Calculated properties

Pd₃H₂ in P3̄m1, element: H by DFT-r2SCAN -> theoretical energy gap Eg of the framework with all H atoms removed 0.00 eV
MgRh₇H₂ in P4/mmm, element: H by DFT-PBE -> theoretical energy gap Eg of the framework with all H atoms removed 0.00 eV